formula  space group  system  functional  result
GaSc2Fe4MnY8O24  Cc, no. 9  transition: Néel  r²SCAN fit to orders  Néel temperature in the mean-field approximation from a fit to the energies of magnetic configurations 671 K; Curie-Weiss temperature from energy mapping -712 K; spin-wave bandwidth (total-energy mapping method) 96 meV; magnon velocity from energy mapping 22.1 km s⁻¹
OsCa3LiO6  R-3c, no. 167  transition: Néel  r²SCAN fit to orders  Néel temperature in the mean-field approximation from a fit to the energies of magnetic configurations 173 K; Curie-Weiss temperature from energy mapping -215 K; spin-wave bandwidth (total-energy mapping method) 31 meV; magnon velocity from energy mapping 18.9 km s⁻¹
Li2MnF3  P4/mmm  transition: Néel  r²SCAN fit to orders  Néel temperature in the mean-field approximation from a fit to the energies of magnetic configurations 465 K; Curie-Weiss temperature from energy mapping -527 K; spin-wave bandwidth (total-energy mapping method) 33 meV; magnon velocity from energy mapping 7.4 km s⁻¹
WCu3O6  Pa-3, no. 205  transition: Néel  r²SCAN+U fit to orders  Néel temperature in the mean-field approximation from a fit to the energies of magnetic configurations 70 K; Curie-Weiss temperature from energy mapping -65 K; spin-wave bandwidth (total-energy mapping method) 39 meV; magnon velocity from energy mapping 4.5 km s⁻¹
chromium selenide bromide  F-43m, no. 216  transition: Néel  r²SCAN+rVV10 fit to orders  Néel temperature in the mean-field approximation from a fit to the energies of magnetic configurations 352 K; Curie-Weiss temperature from energy mapping 326 K; spin-wave bandwidth (total-energy mapping method) 83 meV
RuTi2O6  P21/c, no. 14  transition: Néel  r²SCAN+U fit to orders  Néel temperature in the mean-field approximation from a fit to the energies of magnetic configurations 615 K; Curie-Weiss temperature from energy mapping -761 K; spin-wave bandwidth (total-energy mapping method) 174 meV; magnon velocity from energy mapping 58.4 km s⁻¹
FeCsO2  P212121, no. 19  transition: Néel  r²SCAN fit to orders  Néel temperature in the mean-field approximation from a fit to the energies of magnetic configurations 1966 K; Curie-Weiss temperature from energy mapping -2203 K; spin-wave bandwidth (total-energy mapping method) 199 meV; magnon velocity from energy mapping 64.8 km s⁻¹
NiCoY2  I41md, no. 109  transition: Néel  r²SCAN fit to orders  Néel temperature in the mean-field approximation from a fit to the energies of magnetic configurations 536 K; Curie-Weiss temperature from energy mapping 367 K; spin-wave bandwidth (total-energy mapping method) 562 meV; magnon velocity from energy mapping 63.6 km s⁻¹
CrAuS2  P63/mmc, no. 194  transition: Néel  r²SCAN fit to orders  Néel temperature in the mean-field approximation from a fit to the energies of magnetic configurations 141 K; Curie-Weiss temperature from energy mapping 79 K; spin-wave bandwidth (total-energy mapping method) 39 meV; magnon velocity from energy mapping 5.8 km s⁻¹
MoFeO3  R3c, no. 161  transition: Néel  r²SCAN+U fit to orders  Néel temperature in the mean-field approximation from a fit to the energies of magnetic configurations 610 K; Curie-Weiss temperature from energy mapping -1158 K